{"formula": "Mg3Hg4Se2Te5", "sg": "R3m, No. 160", "case": "-0.8% uniaxial strain along [0001]", "xc": "HSE06", "cell length a [Å]": 4.533, "lattice parameter c [Å]": 76.46, "ρ_calc [g/cm^3]": 6.118, "average nearest-neighbor distance ⟨d_NN⟩ [Å]": 2.733, "minimum distance from Te to its nearest neighbors [Å]": 2.774, "distance from tellurium to the furthest atom in its first coordination sphere [Å]": 2.838}
{"formula": "Pt3Se2", "sg": "R32, No. 155", "xc": "RPA@r²SCAN", "formation enthalpy [eV/atom]": -0.04}